Simulation summary

GGA-PBE gives β-LiPb (space group Pm-3m) a DOS near E_F (about ±0.2 eV) of 0.358 states/eV per atom and a Fermi-surface average of v_F of 13.53 10⁵ m/s. GGA-PBE predicts that the (001) surface of rock-salt HfN (space group Fm-3m) (4.5 Å film) has a DOS near E_F (about ±0.2 eV) of 0.470 states/eV per atom. GGA-PBEsol predicts that the (100) surface of WMoSi4 (space group C2/m) (3.9 Å film) has a DOS near E_F (about ±0.2 eV) of 1.174 states/eV per atom. PW91 gives CoAl4 (10-11) (space group R-3m) (7.3 Å slab) a DOS near E_F (about ±0.2 eV) of 0.619 states/eV per atom, a spin polarization ratio near the Fermi energy of -10.84 % and a highest spin moment of any atom of 0.754 μB. GGA-PBE gives TiVO4 (100) (space group I-4m2) (3.8 Å slab) a DOS near E_F (about ±0.2 eV) of 0.572 states/eV per atom, a spin polarization ratio near the Fermi energy of 77.70 % and a highest spin moment of any atom of 0.496 μB. GGA-PBEsol predicts that Ca3Hg2 (space group P4/mbm) has a DOS near E_F (about ±0.2 eV) of 0.793 states/eV per atom. LDA predicts that NiBNBi (space group P4/nmm) has a DOS near E_F (about ±0.2 eV) of 0.278 states/eV per atom. GGA-PBE predicts that InAlNSb (space group R3m) has a DOS near E_F (about ±0.2 eV) of 0.246 states/eV per atom.